Simulation summary

rev-vdW-DF2//r2SCAN+rVV10 run on SiMe3(NMe2) adsorbed on bare Si(111), with adatoms and rest atoms (2×2), undissociated, 0.65 molecules/nm² (remark: the same calculation in r2SCAN+rVV10 missed its lab check) finished: electronic adsorption energy ΔE_ads, exothermic negative = -1.39 eV
r2SCAN ΔSCF on r2SCAN+rVV10 geometries run on clean Pd(111), C atom (in C2H5Al; bonded to 3 H and C) of reacted AlEt3 (split into C2H5Al (on Pd) and 2 × C2H5 (on Pd)), surface coverage 0.95 nm⁻² (remark: not checked against measurements; other products may be lower; a charge-transfer final state, so the main line may lie higher) finished: core-level C 1s binding-energy shift (relative to C bonded to 3 H and C in gaseous AlEt3, after adding the adsorbate-free surface's work function) = -0.54 eV, final-state (screening) part of the C 1s shift (relative to C bonded to 3 H and C in gaseous AlEt3, after adding the adsorbate-free surface's work function) = -1.66 eV
r2SCAN+rVV10 run on bare α-Al2O3(0001), band of the Si-O stretch of O bonded to three Al and Si (mixed with the symmetric Al-O stretch of O bonded to three Al and Si; one mode per cell) at the reacting site after the step SiMe3Cl → SiMe3* + Cl*, 1.4 nm² cell (remark: not checked against measurements; other bonds also changed, which the equation doesn't show; the product may have lower forms) finished: integrated IR absorption intensity per cell, polarised along the surface normal = 110 km/mol
LAK on r2SCAN geometries run on amorphous InGaZnO4 (cooled at 270 K/ps), H atom (neighbours Zn at 1.55 Å (which has 2 O), Zn at 1.88 Å (4 O); nearest O at 2.43 and 2.64 Å) at an O vacancy with one H 2.1 Å away (charge -1; as H on metal; the missing O was bonded to 1 Ga and 3 Zn; the metals nearest to the vacant site are Ga at 1.7 Å, Zn at 1.8 Å, Zn at 2.0 Å, Zn at 2.6 Å and Zn at 2.7 Å) (remark: such values missed their lab check, which had only other elements; a learned potential made the glass; it may ionize in a larger cell; metals trap two of the electrons, and in HSE06 such forms are almost never as stable as charge +1; includes a lasting rearrangement of the glass) finished: NQCC C_Q for ²H = 0.095 MHz, EFG tensor asymmetry = 0.03
r2SCAN+rVV10 run on m-phase HfO2 (P21/c) containing aluminum at 6.25% and niobium at 6.25% of all cations, in-plane cell vectors of the polar phase's (001) plane scaled by 0% biaxial strain, own orientation of lowest energy, one special quasi-random Hf28Al2Nb2O64 cell (remark: not checked against measurements) finished: energy above the polar Pca2_1 film = -28.5 meV per formula unit
DD-PBE0 on HSE06 geometries run on GaN, gallium-site lead, charge 0, spin 1/2, about C3v symmetry, nucleus: Ga with 4 N at 1.93 to 1.96 Å, 5.26 Å from the atom with the most spin, mean of 3 alike finished: nuclear quadrupole coupling constant (NQCC) of gallium-69 = 5.80 MHz, spin density integrated over the atom's Voronoi cell = 0.003 electrons
HISS run on V_O near the interface of orthorhombic HfO2 with its (100) face on amorphous SiO2, 5.7 Å into the amorphous SiO2 from interface 1, at a site bonded to 2 Si, Fermi level at the VBM of orthorhombic HfO2, against O2 molecules (remark: one site in one model; not checked against measurements) finished: formation energy of the 0 charge state = 5.79 eV
B3LYP-D4/C-PCM run on Si-Si oxidation in SiH(SiH3)(OH)-SiH3 (Si cluster model) by aqueous H2O2 + HF, concerted oxidation pathway, 3 extra explicit waters, 1 mol L⁻¹ pre-associated etchant (remark: this method missed its lab check) finished: Gibbs energy change at 25 °C on going from the structure at the foot of the ωB97M-V barrier to the one at its top = 91.4 kJ/mol
HSE06 ΔSCF on r2SCAN+rVV10 geometries run on clean monoclinic ZrO2(-111) surface, N atom (bonded to 2 C and Zr; one of 2 alike) of intact adsorbed Zr(NMe2)4, surface coverage 0.75 nm⁻² (remark: not checked against measurements; at best metastable, as a reacted form is lower) finished: ΔBE(N 1s) relative to N bound to 2 C and Zr in Zr(NMe2)4(g) = -0.59 eV
HSE06 run on β-Si3N4 (P63/m), Os on Si's site, charge +1, spin 1/2, about Cs symmetry, nucleus: N with 2 Si at 1.75 Å and 1 Os at 1.96 Å, 1.96 Å from the atom with the most spin finished: ¹⁴N isotropic hyperfine coupling constant = -4.55 MHz, dipolar hyperfine coupling T of ¹⁴N (A∥ = A_iso + 2T) = 1.36 MHz, ¹⁴N nuclear quadrupole coupling constant = -2.95 MHz, asymmetry parameter of the electric-field-gradient (EFG) tensor = 0.58, spin density integrated over the atom's Voronoi cell = 0.026 electrons, s-orbital spin population in the atom's PAW sphere = -0.002 electrons
LAK on r2SCAN geometries run on amorphous Ga-Zn mixed oxide with a molar Ga-to-Zn ratio of 1:1, Zn atom (bonded to 4 O; 2.31 Å from the defect) at interstitial H (charge +1; as a hydroxyl; nearest metals Zn at 2.3 Å, Zn at 2.3 Å, Ga at 2.4 Å, Zn at 2.5 Å and Ga at 3.0 Å) (remark: such values missed their lab check; a learned potential made the glass) finished: electric quadrupole interaction constant C_Q(⁶⁷Zn) = 23.6 MHz
rev-vdW-DF2 run on dissociation step *(CH3)2NNH2 → *N(CH3)2 + *NH2 on Cl/Mo(110) with 8.0 Cl atoms per nm² already on the surface, simulation cell of 1.12 nm² in the surface plane (remark: this method missed its lab check on clean surfaces' barriers; the barrier may be too high, as the path starts above the reactants' lowest state; the layer rearranges into a higher form than its reference, and a lower one may exist) finished: E_TS relative to the gas-phase reactant = 0.38 eV, E_TS(covered) − E_TS(clean), both relative to the gas phase = 1.82 eV
HSE06+D3(BJ) run on O vacancy with 2 N in place of 2 O beside it near the interface of amorphous Al2O3 on monolayer MoS2, 1.5 Å deep in a-Al2O3, measured from interface 1 (remark: one site in one model; includes a wider rearrangement of the stack; this method missed its lab check) finished: E(+1/0) − E_v, 1L-MoS2 = 1.39 eV
r2SCAN on r2SCAN+rVV10 geometries run on α-cristobalite SiO2 (101) with silanol number α_OH = 4.9 nm⁻² (single silanols), C atom (in C7H9Mn; bonded to 3 H and C) of the adsorbed product of the step O-H* + Mn(EtCp)2 → O-Mn(EtCp)* + EtCpH, surface coverage 0.61 nm⁻² (remark: the product may have lower forms) finished: Bader charge on C in the ground state = 0.02 e, Bader charge on core-ionised C, counting the hole's positive charge = -1.10 e, Bader electrons gained by the adsorbate upon core-hole creation (overestimates the charge transfer) = 0.06
PBEsol on HSE06 geometries run on hexagonal La2O3 (P-3m1), lanthanum-site yttrium adjacent to lanthanum-site hafnium, charge 0, spin 1/2, about C1 symmetry, nucleus: O with 1 Y at 2.23 Å and 3 La at 2.34 to 2.59 Å, part of the defect, 4.9 Å from the atom with the most spin finished: isotropic part of the ¹⁷O hyperfine tensor = -2.07 MHz, axial component of the ¹⁷O hyperfine tensor, (A∥ − A_iso)/2 = -0.14 MHz, spin density integrated over the atom's Voronoi cell = 0.003 electrons
r2SCAN+rVV10 run on a shorted capacitor of polar (Pca21) Hf0.5Zr0.5O2 (111) between Ru(0001) electrodes, 6 cation planes thick, ordered alloy, hcp Ru strained to fit the film, abrupt single-domain model, polarization counted from cubic fluorite, with Hf in place of all the outermost cations at its top interface, polarized toward the top interface, at the interface that the polarization points away from (remark: not checked against measurements) finished: interplanar distance from the film's interfacial cation layer to the nearest electrode plane = 2.89 Å, buckling of the first electrode layer = 0.15 Å, QTAIM charge per unit area on the closer half of the electrode = 1.33 e/nm², avg. Bader charge, outermost film O = -1.24 e, z(outermost O) − z(outermost cations) in the film (z pointing outward) = 0.97 Å